Computed values

I [#13], neutral Iᵢ center, 32-atom cell / r2SCAN+D3(BJ) / calculated maximum gap around the Fermi energy: 0.476 eV / calculated E_LUMO − E_HOMO: 0.137 eV [experiment: undoped I (Cmce): band gap = 1.3 eV]
Pd3PtZnCd [I4/mmm] / hybrid DFT (HSE06) / calculated bandgap energy: 0.00 eV
Ca₃MgO₄ [#123], neutral V_Ca center (site 2 of 2), 32-atom cell / revTPSS / total spin magnetic moment of the cell: 1.939 Bohr magnetons / maximum spin magnetic moment on a single atom: 0.492 Bohr magnetons
Ru₂NiAgAl₆ [#38], neutral V_Ru center (next to 9 Al, 1 Ni and 4 Ru), 30-atom cell / r2SCAN+rVV10 / D(E) averaged from about 0.4 eV below to about 0.4 eV above EF: 0.255 states/eV per atom
Mg₂Zn₄S₃Se₃ [#6], Br_Se center (site 3 of 3), 1 in 6 / r2SCAN+rVV10 (remark: doubtful: it includes the strain energy of another functional's geometry) / ΔE_sub: 1.67 eV
MoCuAl₂ [#123], neutral V_Mo center, 32-atom cell, from the pure elements / AM05 (remark: doubtful: it includes the strain energy of another functional's geometry) / E_form: 0.45 eV
AuAg₂In [#139] / DFT (r2SCAN) / D(E) averaged from about 0.2 eV below to about 0.2 eV above EF: 0.292 states/eV per atom / mean Fermi velocity ⟨vF⟩: 11.86 10⁵ m/s
BaPt4Si4 [I4/m], (100) surface, 16.9 Å film / DFT (r2SCAN) / γ_surf: 1.27 J/m2
hexagonal MgB₂, Re_Mg center, 1 in 24 / SevenNet-l3i5 (machine-learned potential) / ΔE_sub: -1.31 eV
Pb₁₀TeSSe₈ [#2] / DFT (r2SCAN) (remark: doubtful) / electron effective mass: 0.16 m₀
Ag₅Cu₂ [#139] / DFT (PBEsol) (remark: without LO-TO splitting) / maximum zone-center phonon frequency (no LO-TO splitting): 220 cm-1
BaSr₂O₃ [#71], Ca_Ba center, 20% Ca / DD-r2SCANH / calculated maximum gap around the Fermi energy: 5.352 eV / calculated E_LUMO − E_HOMO: 5.352 eV
baddeleyite-type TiO₂, Cu_Ti center, 1 in 8 / DFT (LDA) / total spin magnetic moment of the cell: 1 Bohr magnetons / maximum spin magnetic moment on a single atom: 0.394 Bohr magnetons
KAg₃ZrSe₄ [#215], S_Se center, 1 in 16 / DFT (r2SCAN) / ΔE_sub: -0.22 eV
Al₂NP(110) surface [#26], 6.0 Å film / r2SCAN+D3(BJ)-ATM / γ_surf: 1.10 J/m2
MgHgS₂(010) surface [#8], 4.1 Å film / DFT (PBEsol) / E_vac − E_VBM: 6.13 eV
TiSnGe₂O₈ [#71] / hybrid DFT (HSE06) / ΔH_mix relative to SnGeO₄ (Cmmm) and TiGeO₄ (Cmmm): 17.46 meV/atom
Cd₅SeTe₄(100) surface [#44], 9.1 Å film / bond-order (force field) / γ_surf: 0.60 J/m2
SrIn2SnO6 [R-3], (11-20) surface, 11.1 Å film / HISS+SOC / electron affinity (EA): 3.92 eV
YHfB₄ [#164], Zr_Hf center, 1 in 9 / TM / D(E) averaged from about 0.4 eV below to about 0.4 eV above EF: 0.227 states/eV per atom
HfNi₂Si₂(100) surface [#129], 3.7 Å film / HISS (remark: doubtful: it includes the strain energy of another functional's geometry) / γ_surf: 2.12 J/m2
CaBi₂O₄ [#12] / DFT (r2SCAN) / E_form: -1.88 eV per atom
Ga6N5As [Cm], neutral Ga vacancy (site 2 of 6), 24-atom cell, from the pure elements / DFT (PBEsol) (remark: doubtful: a label or description may not fit the structure that was computed) / E_form: 1.78 eV
ScAuSi [P-6m2], (11-20) surface, 4.2 Å film / hybrid DFT (HSE06) / workfunction: 4.34 eV